B2GP-PLYP-D3(BJ)//ωB97X-D3(BJ) predicts that gas-phase negative ion formation via e⁻ + ZrCl2Br → ZrClBr⁻ + Cl (remark: not checked against measurements; a ground state's spin is unsure) has a thermodynamic threshold energy at 0 K of 3.77 eV.

r2SCAN+rVV10 predicts that a 5-atom Mn cluster on the bare AlN(10-10) surface (most stable structure that is 3D or stands on the surface) has a closest Mn···Mn contact within the cluster of 2.51 Å, a d_min(N_surf) of 1.94 Å, a Bader charge transfer from the cluster to the support (positive when the cluster loses electrons) of 1.32 e, a Hirshfeld-partitioned net spin moment on the supported cluster of 4.7 μB and a binding energy of the cluster to the surface, relative to the free cluster in the same frozen geometry (positive if bound) of 7.79 eV.

r2SCAN on HSE06 geometries predicts that a Si(i)-In(Si) pair in c-elemental silicon (charge 0, spin 1/2, about Cs symmetry, nucleus: Si with 4 Si at 2.35 to 2.37 Å, 2.8 Å from the atom with the most spin) (remark: probably depends on the cell's size) has an atomic spin population (Voronoi partitioning) of 0.010 electrons.

RPBE-D3//r2SCAN+rVV10 predicts that AlMe3 adsorbed on bare α-MoO3(010) (non-dissociative adsorption, θ = 0.77 nm⁻²) (remark: not checked against measurements; the gap nearly closes, so it's sensitive to the cell and method; counts from the monomer, though the vapour can be largely dimers; at best metastable, as a reacted form is lower in r2SCAN+rVV10) has an adsorbate binding energy Eb (more negative = stronger binding) of -0.71 eV.

HSE06 ΔSCF gives a Si atom (bonded to 3 O at 1.61 to 1.62 Å and 1 Si at 2.40 Å; 0.1 Å into the Si from the interface) in a stack of SiO2 on Si(001) (remark: atoms' shifts narrowly missed their lab check; one small model of the interface; the frozen core made Si's shifts 12% too large in test molecules) a Si 2p chemical shift from the average binding energy in the bulk-like region of the elemental Si of 2.28 eV.

CCSD(T)//ωB97X-D3(BJ) gives the gas-phase electron-impact dissociative ionization (AlF3)2 + e⁻ → AlF3⁺ + AlF3 + 2e⁻ (remark: not checked against measurements) a thermodynamic threshold energy at 0 K of 16.71 eV.

scalar-relativistic CCSD(T) gives an isolated neutral Cl–Tc atom pair (lowest electronic state found, relative to the separated-atom limit) (remark: not checked against measurements) an interatomic potential at 0.3 Å of 5221.2 eV, an interatomic potential at 0.35 Å of 3641.9 eV, an interatomic potential at 0.4 Å of 2550.2 eV, an interatomic potential at 0.45 Å of 1817.2 eV, an interatomic potential at 0.5 Å of 1334.5 eV and an interatomic potential at 0.6 Å of 770.3 eV.

PBEsol ΔSCF on r2SCAN+rVV10 geometries predicts that an O atom (bonded to H and C, and to Zr of the surface; donating an H bond to O) of intact adsorbed MeOH on bare monoclinic ZrO2(-111) (coverage 0.75 per nm²) (remark: its lab check passed, but had no case like this) has an O 1s binding energy (referenced to the vacuum level of the adsorbate-free surface, calibrated to one measured line) of 537.84 eV and an O 1s CLS relative to the substrate component of 2.50 eV.

HSE06 on r2SCAN geometries gives an In atom (bonded to 6 O at 2.09 to 2.27 Å) in amorphous phase of In-Ga-Zn-O with 2:2:1 cation stoichiometry (pristine, quenched model 5) (remark: such values missed their lab check, which had only other elements; a learned potential made the glass) a ¹¹⁵In quadrupole coupling C_Q (eQV_zz/h) of 166 MHz.

HSE06-D3//r2SCAN+rVV10 gives AlCl3 on a GaN(0001) slab with NH2 on three out of four top Ga atoms and NH3 on the others (non-dissociative adsorption, θ = 0.95 nm⁻²) (remark: not checked against measurements; the slab has an unscreened polarization field) an adsorption energy with respect to 1/2 Al2Cl6(g) of -1.33 eV.

collision-limit rate theory on ωB97M-V//ωB97X-D3(BJ) gives the reaction of Al(CH3)2Cl with CH3OH to form Al(CH3O)(CH3)2 and HCl in the gas phase (remark: this method missed its lab check on rates; no saddle was found, and the real rate may be far lower) a log10 of the upper-bound bimolecular rate constant in cm³/(molecule·s) at 100 °C (high-pressure limit) of -14.1, a log10 of the upper-bound bimolecular rate constant in cm³/(molecule·s) at 200 °C (high-pressure limit) of -13.3, a log10 of the upper-bound bimolecular rate constant in cm³/(molecule·s) at 300 °C (high-pressure limit) of -12.7 and a log10 of the upper-bound bimolecular rate constant in cm³/(molecule·s) at 400 °C (high-pressure limit) of -12.3.

transition-state theory on HSE06-D3(BJ)//r2SCAN+rVV10 with a ωB97M-V cluster correction predicts that the etch step (*Ge)(*GeH)(*Si)Si(OH) + HF(g) → (*GeH)(*Si)SiF(OH) + *GeH (HF breaking the Si-Ge back bond) on Si0.5Ge0.5(100), with OH on each dimer's Si and H on its Ge, on alternate sides of the row (at the Si that starts bonded to O at 1.66, Si at 2.36, Ge at 2.39 and Ge at 2.47 Å, whose 2.39 Å bond breaks, 1.22 nm² cell) (remark: r2SCAN+rVV10 missed its lab check on barriers; one random arrangement of the alloy) has a log10(r/s⁻¹) for barrier crossing per vacant site from the gas at 1 Torr and 25 °C of -17.5, a log10(r/s⁻¹) for barrier crossing per vacant site from the gas at 1 Torr and 250 °C of -8.9, a log10(r/s⁻¹) for barrier crossing per vacant site from the gas at 1 Torr and 600 °C of -4.2, a log10 of the elementary-step rate constant in s⁻¹ from the adsorbed state at T = 25 °C of -17.3, a log10 of the elementary-step rate constant in s⁻¹ from the adsorbed state at T = 250 °C of -4.5 and a log10 of the elementary-step rate constant in s⁻¹ from the adsorbed state at T = 600 °C of 2.4.

B2GP-PLYP-D3(BJ)//ωB97X-D3(BJ) gives gas-phase C2H4⁺ formation via e⁻ + ZrF4(C2H4) → ZrF4 + C2H4⁺ + 2e⁻ (remark: not checked against measurements) a thermodynamic threshold energy at 0 K of 10.63 eV.

ωB97X-D3(BJ) gives gaseous ZnMe2(PH3)⁺ (doublet, cation of: dimethyl(phosphine)zinc) a net Hirshfeld charge on the Zn atom of 0.50 e, a lowest net Hirshfeld charge of an individual CH₃ ligand of -0.07 e, a maximum Hirshfeld charge on a single methyl ligand of 0.15 e, a phosphine Hirshfeld charge of 0.43 e, an unpaired spin population on zinc from Hirshfeld analysis of 0.13 and a lowest Hirshfeld ligand spin population ρs(CH3) of 0.18.

HSE06 on r2SCAN+rVV10 geometries gives a rocksalt-structured MgO/BeO superlattice with (001) interfaces (4 and 2 cation planes in turn, stress-free, space group Pmn21) (remark: not checked against measurements; the rock-salt cell is probably only metastable) a calculated energy gap of 6.36 eV.

ωB97M-V//ωB97X-D3(BJ) gives the gas-phase protolysis Ni(CH2CHCH2)Cp + HI → Ni(CH2CHCH2)I + CpH an Eckart tunneling correction factor for the highest transition state at 100 °C of 2, an Eckart tunneling correction factor for the highest transition state at 200 °C of 1.5, an Eckart tunneling correction factor for the highest transition state at 300 °C of 1.3 and an Eckart tunneling correction factor for the highest transition state at 400 °C of 1.2.